Computed values

Ba1 Pt1 Sr1 (space group P3m1) was studied in SevenNet-0 (machine-learned potential), where its elastic modulus C11 equals 24.26 GPa, its elastic modulus C12 equals 7.10 GPa, its elastic modulus C13 equals 3.46 GPa, its elastic modulus C33 equals 12.04 GPa and its elastic modulus C44 equals -0.04 GPa.